Q: What does DFT-LDA give for Cs3RbS2 [P-4m2]?
A: The lowest zone-center optical phonon frequency (negative if imaginary) is 39.68 cm^-1.